First-principles data

According to Stillinger-Weber (force field), CdHg2S2Se [R3m] (-2.25% biaxial strain in the (0001) plane) has a V/N of 25.2 Å³/atom. At the PET-OMat-S (machine-learned potential) level, rhombohedral Sc$_4$Pt$_3$In intermetallic [R$\bar{3}$m] shows a V/N of 19.1 Å³/atom.